At the r2SCAN level, MgBiO3 (R-3) shows a directional harmonic mean hole mass ⟨1/mh*⟩⁻¹ of 1.721 m_e.
At the PBEsol level, the (1 1 0) face of zircon-type HoVO4 (7.5 Å thick) shows a mean nearest-neighbor separation of 1.800 Å, a vertical distance between the film's topmost and bottommost nuclei of 6.939 Å and a shortest interatomic distance d_min of 1.695 Å.
At the PBEsol level, Hf4NbVGe4 (P4/m) shows a volume per atom of 17.3 Å³ per atom.
At the PET-OMAD-S (machine-learned potential) level, BaAu3Ge (I4mm) shows a volume per atom of 22.7 Å³ per atom.
At the PET-OMat-S (machine-learned potential) level, the neutral arsenic vacancy (V(As)) (site 3 of 8) in GaAl3As4 (Cm) (32-atom simulation cell, with respect to the elemental phases) shows a ΔEf of 3.53 eV.
According to HSE06, a (010) film of BiSb3Te6 (about 8 Å thick (on the ordered crystal's own axes), with S for the outermost Te) has a calculated Eg (direct) of 1.088 eV.
At the PBEsol level, a neutral Cd vacancy in Cs2AuCdO (P-1) (30-atom cell) shows a DOS near EF (about ±0.4 eV) of 0.205 states/eV per atom.
According to r2SCAN, a zirconium atom occupying a hafnium lattice site (Zr(Hf)) in Hf2TaRu (P4/mmm) (1 out of 16) has a ΔE_sub of 0.13 eV.
According to PBEsol, a (101) film of Ca2LaAu2 (about 8 Å thick (on the ordered crystal's own axes), with Mg for the outermost Ca) has a mean nearest-neighbor separation of 2.859 Å, a vertical distance between the top and bottom atoms of 6.273 Å and a nearest-neighbour distance from a substitution site to the rest of the slab of 2.770 Å.
According to PBEsol, V5Ga2Si (I4/mcm) has a single-crystal elastic constant C33 of 276.9 GPa, a single-crystal elastic constant C44 of 88.39 GPa and a Hill-averaged Poisson ratio of 0.276.
At the r2SCAN level, a tin atom occupying a silicon lattice site (Sn(Si)) (site 2 of 2) in Mg3Y2Si3N8 (Pm) (1 out of 6) shows a calculated largest eigenvalue gap in the neighborhood of the Fermi level of 1.596 eV and a calculated electronic gap between occupied and empty levels of 1.596 eV.
At the HSE06 level, a lithium atom occupying a copper lattice site (Li(Cu)) in Cu3AsS4 (P-43m) (1 out of 12) shows a DOS near EF (about ±0.4 eV) of 0.151 states/eV per atom.
According to r2SCAN, the (1 1 0) face of Ag7Al3 (Pmm2) (4.7 Å thick) has a mean nearest-neighbor separation of 2.760 Å, a vertical distance between the film's topmost and bottommost nuclei of 2.485 Å and a shortest interatomic distance d_min of 2.703 Å.
At the rev-vdW-DF2 level, a sheet of Ge2SSe (Pmc21) (4 layers) shows a cleaving energy of 0.52 J/m2.
According to HSE06, Cu4Ag2PdIn3Sn2 (Pm) (remark: doubtful: it includes the strain energy of another functional's geometry) has a formation energy referenced to the R3m phases of Cu4Ag3In3Sn2 and Cu4Pd3In3Sn2 of -1.122 meV atom⁻¹.
According to PBEsol+DMFT, CoPtNi5 (R3m) has a calculated band gap of 0.00 eV.